Computed values

hybrid DFT (HSE06) run on CsKSnZn (P2₁/m), Ge-on-Sn substitution (Ge_Sn), 1 in every 8 substituted finished: substitution energy E_sub = 0.31 eV
hybrid DFT (HSE06) run on As₃Ga₇Sb₄ (Cm), Pb-on-Ga substitution (Pb_Ga) (site 5 of 7), 1 in every 21 substituted finished: substitution energy E_sub = 1.64 eV
DFT (LDA) run on PtTe2 (P-3m1), In substituting for Pt, 1 in 9 (remark: doubtful: it includes the strain energy of another functional's geometry) finished: substitution energy E_sub = 1.72 eV
rMS-RPBEl run on K₂PRb (Fm3̄m), S-on-P substitution (S_P), 1 in every 8 substituted (remark: doubtful) finished: substitution energy E_sub = -0.56 eV
BEEF-vdW run on Hg2Zn2S3Te (Pm), P substituting for S (site 3 of 6), 1 in 12 (remark: doubtful) finished: substitution energy E_sub = 1.04 eV
DFT (r2SCAN) run on La₃NiSn (P6₃/mmc), Pb-on-Sn substitution (Pb_Sn), 1 in every 6 substituted finished: substitution energy E_sub = 0.13 eV
r2SCAN-L run on As₂GaPd₇Te₂ (I4/mmm), I-on-Te substitution (I_Te), 1 in every 4 substituted (remark: doubtful) finished: substitution energy E_sub = 0.33 eV
optPBE-vdW run on Ir₃Si₅Y₂ (C2/c), Zn-on-Si substitution (Zn_Si) (site 3 of 3), 1 in every 20 substituted (remark: doubtful: it includes the strain energy of another functional's geometry) finished: substitution energy E_sub = 0.89 eV
SevenNet-l3i5 (machine-learned potential) run on Mg₃Rh₄V (R3̄m), Fe-on-Rh substitution (Fe_Rh) (next to 7 Mg, 6 Rh and 1 V), 1 in every 16 substituted finished: substitution energy E_sub = 1.51 eV
PET-OMat-S (machine-learned potential) run on AsH₂InO₅ (P1̄), Pb-on-In substitution (Pb_In), 1 in every 4 substituted finished: substitution energy E_sub = 2.14 eV
optB88-vdW run on CdHg2STe2 (Imm2), Au substituting for Hg (next to 4 Te), 1 in 10 (remark: doubtful: it includes the strain energy of another functional's geometry) finished: substitution energy E_sub = 1.21 eV
HSE06+D3(BJ) run on S₃Se₂TeZr₃ (P3m1), Sc-on-Zr substitution (Sc_Zr) (next to 6 S), 1 in every 12 substituted finished: substitution energy E_sub = 0.02 eV
DFT-PBEsol run on arsenic triselenide (C2/m), W-on-As substitution (W_As) (3-fold site), 1 in every 12 substituted (remark: doubtful: it includes the strain energy of another functional's geometry) finished: substitution energy E_sub = 1.69 eV
hybrid DFT (HSE06) run on Mo3Te4 (R-3), P substituting for Te (3-fold site), 1 in 16 finished: substitution energy E_sub = 1.06 eV
LAK run on Al₂O₆W (P4₂/mnm), Ta-on-W substitution (Ta_W), 1 in every 4 substituted (remark: doubtful: it includes the strain energy of another functional's geometry) finished: substitution energy E_sub = -0.93 eV
hybrid DFT (HSE06) run on AlInTe₄Zn (I4̄), Pb-on-In substitution (Pb_In), 1 in every 8 substituted (remark: doubtful: it includes the strain energy of another functional's geometry) finished: substitution energy E_sub = 1.23 eV
hybrid DFT (HSE06) run on lutetium orthovanadate (C2/c), Sc-on-Lu substitution (Sc_Lu), 1 in every 4 substituted (remark: doubtful: it includes the strain energy of another functional's geometry) finished: substitution energy E_sub = 0.69 eV
r2SCAN+rVV10 run on IGZO (R3m), Re-on-Zn substitution (Re_Zn), 1 in every 4 substituted finished: substitution energy E_sub = 5.38 eV
r2SCAN+rVV10 run on ordered Sn₀.₆Ge₀.₄Se₂ (P3̄m1), Pb-on-Sn substitution (Pb_Sn) (site 2 of 2), 1 in every 9 substituted (remark: doubtful: it includes the strain energy of another functional's geometry) finished: substitution energy E_sub = 1.48 eV
DFT (LDA) run on 4H-SnS2 (P63mc), Lu substituting for Sn, 1 in 8 (remark: doubtful: it includes the strain energy of another functional's geometry) finished: substitution energy E_sub = -2.33 eV
PET-MAD-S 1.6 (machine-learned potential) run on CuIr₄ (I4/m), Au-on-Cu substitution (Au_Cu), 1 in every 8 substituted finished: substitution energy E_sub = 1.11 eV
PET-OMat-S (machine-learned potential) run on pilsenite (Bi4Te3) (R-3m), Pb substituting for Bi (6-fold site), 1 in 16 finished: substitution energy E_sub = -0.49 eV
hybrid DFT (HSE06) run on rubidium triiodide (Pnma), Na-on-Rb substitution (Na_Rb), 1 in every 8 substituted (remark: doubtful: it includes the strain energy of another functional's geometry) finished: substitution energy E_sub = 0.87 eV
r2SCAN+rVV10 run on Ni2GaO4 (I41/amd), Fe substituting for Ga, 1 in 4 finished: substitution energy E_sub = 1.48 eV
vdW-DF3-opt1 run on A15 V3As (Pm-3n), Zr substituting for V, 1 in 24 finished: substitution energy E_sub = 1.15 eV
rVV10 run on CaCdI4 (C2/m), Br substituting for I (next to 1 Ca and 2 Cd), 1 in 24 finished: substitution energy E_sub = -0.33 eV
PET-MAD-S 1.6 (machine-learned potential) run on AgLaSeTe (P2₁/c), S-on-Te substitution (S_Te), 1 in every 8 substituted finished: substitution energy E_sub = -0.40 eV
hybrid DFT (HSE06) run on Co₂Si₃V (R3m), Ni-on-Co substitution (Ni_Co) (next to 7 Si and 1 V), 1 in every 8 substituted finished: substitution energy E_sub = -0.66 eV
DFT (r2SCAN) run on kagome potassium vanadium antimonide, Ga-on-Sb substitution (Ga_Sb) (6-fold site), 1 in every 15 substituted finished: substitution energy E_sub = -0.15 eV
DFT-PBEsol run on Mg5ZnN4 (Pmmn), As substituting for N (6-fold site), 1 in 16 finished: substitution energy E_sub = 1.58 eV
MACE-MPA-0 (machine-learned potential) run on 4H-SiC (P63mc), Sn substituting for C (site 2 of 2), 1 in 36 (remark: doubtful: the cell isn't fully relaxed) finished: substitution energy E_sub = 6.78 eV
hybrid DFT (HSE06) run on CrGaPd₆ (P4/mmm), Pt-on-Pd substitution (Pt_Pd) (next to 4 Cr and 8 Pd), 1 in every 24 substituted (remark: doubtful: the cell isn't fully relaxed) finished: substitution energy E_sub = -0.39 eV